Calculated properties

ordered AmAs₀.₅P₀.₅ (P4/mmm) by hybrid DFT (HSE06) (remark: doubtful: it includes the strain energy of another functional's geometry) → mixing enthalpy with respect to Fm3̄m AmP and Fm3̄m AmAs -55.40 meV atom⁻¹